Simulation summary

Crystal	Case	Functional	Remark	Result
gas-phase ligand-exchange reaction Hf(CH3)3Cl + Al(CH3)3 → Hf(CH3)4 + Al(CH3)2Cl	-	ωB97X-D3(BJ)	-	Hf-Cl distance (reacting bond in the first reactant) 2.36 Å; Hf-Cl Mayer bond order (reacting bond in the first reactant) 1.06; Hirshfeld charge on the Hf in the first reactant 0.76 e; Al-C distance (reacting bond in the second reactant) 1.96 Å; Al-C Mayer bond order (reacting bond in the second reactant) 1.05; Hirshfeld charge on the Al in the second reactant 0.59 e
transition state of the gas-phase reaction HfCpCl3 + Si(NH2)(OSiH3)3 → Hf(NHSi(OSiH3)3)CpCl2 + HCl	singlet path; second reactant: a molecular model of an amino group on oxide; surface modeled: silicon oxynitride	ωB97X-D3(BJ)	another of the model's groups binds in the highest saddle, which may lie too low	Hf-Cl distance (breaking bond) 3.49 Å; Hf-Cl Mayer bond order (breaking bond) 0.21; H-N distance (breaking bond) 1.72 Å; H-N Mayer bond order (breaking bond) 0.09; Hf-N distance (forming bond) 2.14 Å; Hf-N Mayer bond order (forming bond) 0.79
gas-phase ligand-exchange reaction HfH2Cl2 + SiH4 → HfH3Cl + SiH3Cl	-	ωB97X-D3(BJ)	-	Hf-Cl distance (reacting bond in the first reactant) 2.32 Å; Hf-Cl Mayer bond order (reacting bond in the first reactant) 1.15; Hirshfeld charge on the Hf in the first reactant 0.69 e; Si-H distance (reacting bond in the second reactant) 1.48 Å; Si-H Mayer bond order (reacting bond in the second reactant) 0.96; Hirshfeld charge on the Si in the second reactant 0.29 e